First-principles data

compound & system & method & remark & enthalpy of mixing from the two-dimensional end members GaSe and GaTe of the same structure type [meV atom⁻¹] \\
\hline
Ga₂TeSe & two-dimensional structure & PET-OMAD-S+D3(BJ) (machine-learned potential) & doubtful: the cell and its end members may not have kept one structure & 7.879 \\
Ga6Te5Se & sheet & PBEsol & doubtful: the cell and its end members may not have kept one structure & 5.109 \\